Computed values

γ-Bi2MoO6
functional: HSE06 with spin-orbit coupling where it matters, at 300 K
conduction-band DOS effective mass from HSE06: 1.76 m0

Ruddlesden-Popper Sr2TiO4
functional: HSE06 with spin-orbit coupling where it matters, at 300 K
conduction-band DOS effective mass from HSE06: 1.82 m0

GaAl3O6 (P-1), carriers: electrons
functional: HSE06 with spin-orbit coupling where it matters, at 300 K
conduction-band DOS effective mass from HSE06: 0.37 m0

Ga4Al2O9 (C2/m), carriers: electrons
functional: HSE06 with spin-orbit coupling where it matters, at 300 K
conduction-band DOS effective mass from HSE06: 0.36 m0

calcite-type InBO3
functional: HSE06 with spin-orbit coupling where it matters, at 300 K
conduction-band DOS effective mass from HSE06: 0.47 m0

Mg3ZnO4 (Pmma)
functional: HSE06 with spin-orbit coupling where it matters, at 300 K
conduction-band DOS effective mass from HSE06: 0.34 m0

zircon-type YAsO4 (I41/amd)
functional: HSE06 with spin-orbit coupling where it matters, at 300 K
conduction-band DOS effective mass from HSE06: 0.47 m0

Ga2Al5IrO12 (P-1)
functional: HSE06 with spin-orbit coupling where it matters, at 300 K
conduction-band DOS effective mass from HSE06: 0.38 m0